Simulation summary

Task: estimate the r2SCAN result for an O atom (bonded to 2 In and 2 Zn; 3.31 Å from the defect) at an O vacancy with one H 3.6 Å away (charge -1; as H on metal; the missing O was bonded to 1 In, 2 Ga and 1 Zn; the metals nearest to the vacant site are Ga at 1.3 Å, In at 1.7 Å, Zn at 2.7 Å, Ga at 3.1 Å and Zn at 3.3 Å) in non-crystalline In–Ga–Zn oxide with [In]:[Ga]:[Zn] = 2:1:3 (remark: such values missed their lab check; a learned potential made the glass; metals trap two of the electrons, and in HSE06 such forms are almost never as stable as charge +1; the sign means little, as η is near 1).
Answer: quadrupole coupling C_Q of ¹⁷O -2.43 MHz and field-gradient asymmetry η 0.94

Task: estimate the detailed balance with unit sticking on r2SCAN+rVV10//rev-vdW-DF2 result for Mo(CO)6 adsorbed on Si-terminated Mo5Si3(110) (remark: the same calculation in rev-vdW-DF2 missed its lab check on binding energies).
Answer: log10 of the desorption rate constant in s⁻¹ (200 °C) 12.4, log10 of the desorption rate constant in s⁻¹ (300 °C) 13.0 and log10 of the desorption rate constant in s⁻¹ (400 °C) 13.4

Task: estimate the PBEsol ΔSCF on r2SCAN+rVV10 geometries result for a Ga atom (in C2H6Ga; bonded to 2 C, and to 2 F of the surface) of reacted GaMe3 (split into C2H6Ga (on Al and F) and CH3 (on Al)) on AlN(0001) surface with three F atoms per four surface Al atoms (surface concentration Γ = 1.00 nm⁻²) (remark: not checked against measurements; the slab has an unscreened polarization field; other products may be lower).
Answer: core-level Ga 2p3/2 binding-energy shift (relative to Ga bonded to 3 C in gaseous GaMe3) 1.19 eV

Q: What does r2SCAN give for a Ga atom (bonded to 5 O; 3.57 Å from the defect) at an O vacancy (charge +2; the missing O was bonded to 2 Ga and 1 Zn; nearest metals Zn at 1.9 Å, Ga at 1.9 Å, Ga at 3.0 Å, Zn at 3.3 Å and Ga at 3.5 Å) in amorphous Ga-Zn-O with Ga:Zn = 2:1 (remark: not checked against measurements; a learned potential made the glass; without the cell's charged background, about 0.2 eV higher per unit of positive charge; with the core hole its sign may differ)?
A: The initial-state Ga 1s binding-energy shift (relative to its element's mean in the defect-free film) is 0.31 eV and the initial-state Ga 1s binding-energy shift (relative to the same atom without the defect) is 0.51 eV.

Task: estimate the r2SCAN result for a Ga atom (bonded to 4 O; 3.50 Å from the defect) at an O vacancy (charge 0; the missing O was bonded to 2 In, 1 Ga and 1 Zn; nearest metals In at 1.9 Å, Ga at 2.2 Å, Zn at 2.4 Å, In at 2.8 Å and Ga at 3.5 Å) in amorphous In-Ga-Zn oxide (In:Ga:Zn = 2:3:1) (remark: such values missed their lab check; a learned potential made the glass).
Answer: quadrupole coupling C_Q of ⁷¹Ga 13.7 MHz and field-gradient asymmetry η 0.58

Task: estimate the HSE06 result for a defect pair of Sn substituting for Hf and Lu substituting for Hf in monoclinic hafnia (charge 0, spin 1/2, about C1 symmetry, nucleus: Sn with 6 O at 2.00 to 2.13 Å, part of the defect, 2.68 Å from the atom with the most spin) (remark: the isotropic part lacks core polarization).
Answer: principal ¹¹⁹Sn hyperfine value (smallest in size) 102 MHz, principal ¹¹⁹Sn hyperfine value (middle in size) 105 MHz and principal ¹¹⁹Sn hyperfine value (largest in size) 124 MHz

Q: What does r2SCAN give for a defect pair of Si substituting for Al and Ca substituting for Al in alpha-aluminum oxide (ground-state configuration in each charge state) (remark: the supercell may bias an open shell's anisotropy; not checked against measurements)?
A: The slope of the formation energy with tensile biaxial strain in the (001) plane (charge +1, Fermi level at the valence band top) is -184 meV/%, the slope of the formation energy with tensile strain under uniaxial stress along [100] (charge +1, Fermi level at the valence band top, minimum over orientations) is -90 meV/% and the slope of the formation energy with tensile strain under uniaxial stress along [100] (charge +1, Fermi level at the valence band top, maximum over orientations) is -47 meV/%.

Task: estimate the ωB97M-V//ωB97X-D3(BJ) result for the gas-phase protolysis of the aluminum complex Al(CH₃CH(CH₃)O)(CH₃)(OH) by H₂O to give Al(CH₃CH(CH₃)O)(OH)₂ + CH₄.
Answer: Eckart tunneling factor at the highest transition state (100 °C) 1.2, Eckart tunneling factor at the highest transition state (200 °C) 1.1, Eckart tunneling factor at the highest transition state (300 °C) 1.1 and Eckart tunneling factor at the highest transition state (400 °C) 1

Q: What does DD-PBE0 on HSE06 geometries give for a defect pair of Hf substituting for Zr and Ge substituting for Zr in monoclinic zirconium dioxide (charge -1, spin 1/2, about C1 symmetry, nucleus: Ge with 3 O at 1.84 to 1.87 Å, part of the defect and with the most spin) (remark: this charge is never the stable one; the isotropic part lacks core polarization)?
A: The isotropic ⁷³Ge hyperfine coupling a is -1059 MHz and the axial ⁷³Ge hyperfine coupling b (A∥ = a + 2b) is -15.3 MHz.

Task: estimate the r2SCAN result for an unsupported nanowire of diameter 1.58 nm with its axis along [110], made of NbP (niobium phosphide) (I4₁md, No. 109) (periodic Nb₂₉P₂₉ cell of 58 atoms, current parallel to the wire, at 300 K) (remark: not checked against measurements; partly reconstructed from the ideal cut; magnetic here, unlike the bulk, perhaps spuriously; functionals differ widely on its moments).
Answer: ballistic conductance (Fermi level shifted by -0.2 eV) 5.17 G₀, ballistic conductance (Fermi level shifted by -0.1 eV) 5.24 G₀, ballistic conductance (Fermi level shifted by +0.1 eV) 3.26 G₀ and ballistic conductance (Fermi level shifted by +0.2 eV) 4.09 G₀

Q: What does PBEsol (partly with r2SCAN force constants) + T-matrix and Boltzmann transport give for K substituting for Si in 4H-silicon carbide (1×10²⁰ defects per cm³ on Si k sites of the 4H polytype, +1 charge state, 2 unpaired electrons each, excluding scattering by free carriers, orientationally averaged) (remark: the same calculation in r2SCAN missed its lab check on dopants that give free carriers; the defect's scattering is probably a little low; leaves out scattering by the defect's spin or reorientation; from a small supercell, whose images affect the defect strongly)?
A: The lattice thermal conductivity at 300 K (free paths limited by boundaries to 20 nm) is 22.1 W/(m K), the lattice thermal conductivity at 300 K (free paths limited by boundaries to 100 nm) is 42.3 W/(m K) and the lattice thermal conductivity at 300 K (free paths limited by boundaries to 1000 nm) is 64.1 W/(m K).

Task: estimate the rev-vdW-DF2 on r2SCAN+rVV10 geometries result for one Br atom on a suspended h-BN monolayer with a N-centred tetravacancy (the N and its three nearest neighbours removed) (at the energetically deepest site) (remark: bonds of the sheet break open).
Answer: net spin moment 1 μB, size of the largest atomic moment that opposes the main one (in its PAW sphere) 0.28 μB and size of the largest atomic moment (in its PAW sphere) 0.53 μB

Task: estimate the optB88-vdW//rev-vdW-DF2 result for the elementary reaction cyclo[CH₂CH₂CH₂CH₂CH₂]_ads → cyclo[CH₂CH₂CH₂CH₂CH]_ads + H_ads over Al-terminated D023-type ZrAl₃(110) (remark: not checked against measurements).
Answer: reaction energy (each species adsorbed separately) 0.19 eV

Q: What does PBEsol ΔSCF on r2SCAN geometries give for Ni substituting for Y in cubic yttria (charge +1, on the Y site with 6 O at 2.28 Å, atom: O with 1 Ni at 1.99 Å and 3 Y at 2.33 to 2.36 Å, 2.0 Å from the defect) (remark: such values missed their lab check)?
A: The core-level O 1s binding-energy shift (relative to the perfect crystal) is 0.19 eV.

Q: What does r2SCAN+rVV10 with PBEsol's Born charges and ε∞ give for perovskite BaZrO₃ with 1 Al and 1 Ta both substituting for Zr per 8 formula units (lowest arrangement found, stress-free, space group Pm-3m, pseudocubic axes a ≤ b ≤ c, single domain at 0 K and fixed strain) (remark: not checked against measurements)?
A: The permittivity between fields of ±1 MV/cm (along c) is 48.3, the polarization induced by 1 MV/cm (along c) is 4.19 μC/cm² and the energy density stored at 1 MV/cm (along c) is 2.06 J/cm³.

Task: estimate the r2SCAN on r2SCAN+rVV10 geometries result for the reaction Ta-O + HBr → Ta-Br + H-O of one molecule with one Ta-O bond in Ta₂O₅ glass (averaged over 3 representative bonds) (remark: the same calculation in r2SCAN+rVV10 missed its lab check on reaction energies; a learned potential made the glass; the search is unsure in glasses with a metal; many such bonds gave no path; at some sites the attacked bond doesn't fully break; at some sites the search may have missed a lower form; at some sites it includes a lasting rearrangement of the glass).
Answer: reaction energy (from the free gas and the empty glass, negative if favourable) 2.14 eV

Task: estimate the optB88-vdW//rev-vdW-DF2 result for AlCl₃ on the Al/Sc-terminated (111) surface of Al₃Sc at an initial I coverage of 5.2 atoms nm⁻² (A = 1.16 nm²) (remark: the same calculation in rev-vdW-DF2 missed its lab check on clean surfaces; it binds differently on the clean surface).
Answer: change in adsorption energy from the clean surface (positive if weaker) 0.73 eV

Q: What does PBEsol give for Hf₀.₅Zr₀.₅O₂:Pr (12.5 cat%) in the monoclinic P21/c phase with compensating V_O on 3.12% of sites (0 GPa, Hf₁₄Zr₁₄Pr₄O₆₂ quasirandom supercell, single configuration) (remark: not checked against measurements)?
A: The shortest edge of the pseudocubic cell is 5.181 Å, the middle edge of the pseudocubic cell is 5.239 Å and the longest edge of the pseudocubic cell is 5.327 Å.

Q: What does (RPA+rSE)@PBEsol//r2SCAN+rVV10 give for the reaction HCl(g) → HCl(surface, split or whole) on Si₀.₅Ge₀.₅(100)-(2×1), with one H on each dimer atom, after adsorbing 3.3 HCl per nm² (cell area 1.23 nm²) (remark: r2SCAN+rVV10 missed its lab check on metals; a rebuilt layer, which a real surface needn't reach; one random arrangement of the alloy)?
A: The mean reaction energy (from zero up to this coverage) is -0.95 eV.

Q: What does r2SCAN on HSE06 geometries give for a defect pair of Fe in an interstitial position and substitutional Au in silicon-I (charge +1, spin 1, about Cs symmetry, nucleus: Si with 3 Si at 2.34 to 2.35 Å, 1 Au at 2.48 Å and 1 Fe at 2.85 Å, 2.85 Å from the atom with the most spin) (remark: may be spin-contaminated)?
A: The net spin on the atom (in its Voronoi cell) is -0.175 electrons.

Q: What does binary-encounter-Bethe (BEB) theory on G0W0 levels//ωB97X-D3(BJ) give for gaseous ZnMe (name: methylzinc) (remark: not checked against measurements)?
A: The electron energy at the peak of the ionization cross section is 74 eV.

Task: estimate the LAK on r2SCAN geometries result for an O atom (bonded to 3 Ga; 2.51 Å from the defect) at interstitial H (charge -1; as H on metal; nearest metals Ga at 1.6 Å, Ga at 1.8 Å, Ga at 2.8 Å, Ga at 2.9 Å and Ga at 3.0 Å) in Ga₂O₃ in the amorphous phase (remark: such values missed their lab check; a learned potential made the glass; usually not the lowest form at this charge).
Answer: quadrupole coupling C_Q of ¹⁷O 5.62 MHz

Task: estimate the G0W0@ωB97X-D3(BJ)//ωB97X-D3(BJ) result for gaseous Ru(acac)(CO) (name: (acetylacetonato)(carbonyl)ruthenium) (remark: not checked against measurements).
Answer: binding energy of occupied level 7 (counted from the highest, with levels of like energy grouped) 10.4 eV, binding energy of occupied level 8 (counted from the highest, with levels of like energy grouped) 11.3 eV, binding energy of occupied level 9 (counted from the highest, with levels of like energy grouped) 12.7 eV, binding energy of occupied level 10 (counted from the highest, with levels of like energy grouped) 13.2 eV, binding energy of occupied level 11 (counted from the highest, with levels of like energy grouped) 13.7 eV and binding energy of occupied level 12 (counted from the highest, with levels of like energy grouped) 13.9 eV

Q: What does ωB97X-D3(BJ) give for the reaction of RuF₅ with Si₂Cl₆ to form Ru(SiCl₃)F₄ and SiCl₃F in the gas phase?
A: The Si-F distance (new bond in the second product) is 1.58 Å, the Si-F Mayer bond order (new bond in the second product) is 1.18 and the Hirshfeld charge on the Si in the second product is 0.42 e.